Q: What does PBEsol give for CdLa5S8 (No. 82)?
A: The enthalpy of formation is -2.0 eV/atom.

Q: What does PBEsol give for C5HfV4 (No. 166)?
A: The enthalpy of formation is -0.6 eV/atom.